Calculated properties

Formula & Space group & Case & Functional & Remark & Specific surface energy [J m⁻²] \\
\hline
Sr$_2$CuO$_2$Cl(0001) surface & R$\bar{3}$m & - & r²SCAN+rVV10 & may be polar & 1.58 \\
HfCu2Zn & Fm-3m & (311) surface & r²SCAN+rVV10 & - & 2.27 \\
Sc$_2$Au(112) surface & Pnma & - & DFT (r2SCAN) & - & 1.49 \\
Sr$_2$CuO$_2$Br(0001) surface & R$\bar{3}$m & same orientation, cut at a different position & DFT (r2SCAN) & may be polar & 1.42 \\